First-principles data

When an In atom (bonded to 6 O; 3.91 Å from the defect) at an O vacancy holding one H (charge -1; as H on metal; the missing O was bonded to 2 In, 1 Ga and 1 Zn; nearest metals Ga at 1.8 Å, Zn at 1.9 Å, In at 2.3 Å, In at 3.5 Å and In at 3.6 Å) in a-InGaZnO4 obtained at a quenching rate of 270 K ps⁻¹ is calculated with LAK on r2SCAN geometries (remark: such values missed their lab check, which had only other elements; a learned potential made the glass; metals trap two of the electrons, and in HSE06 such forms are almost never as stable as charge +1; includes a lasting rearrangement of the glass), the quadrupole coupling C_Q of ¹¹⁵In is -130 MHz.